Calculated properties

Task: estimate the DD-r2SCAN result for the (N_O–Nb_Hf) defect complex in monoclinic hafnium oxide (lowest-energy structure taken separately for each charge) (remark: the supercell may bias an open shell's anisotropy; not checked against measurements).
Answer: dE_f/dε_∥ ((001) biaxial strain, tension positive, charge state -1, EF = E_VBM) -37 meV/% and dE^f/dε under [100] uniaxial tension, charge state -1, EF = EV -60 meV/%

Q: What does r2SCAN give for the (La_Zr–N_O) defect complex in zircon (ZrSiO4) (lowest-energy structure taken separately for each charge) (remark: the pair may not be bound; the supercell may bias an open shell's anisotropy; not checked against measurements)?
A: The dE_f/dε_∥ ((001) biaxial strain, tension positive, charge state -1, EF = E_VBM) is -354 meV/%, the strain derivative of the defect formation energy for uniaxial stress along [100] (tensile strain positive), charge state -1, EF at the VBM, minimum over defect orientations is -180 meV/% and the formation energy change per unit tensile strain under [100] uniaxial stress, highest value over orientations, q = -1, EF at the valence band maximum is -158 meV/%.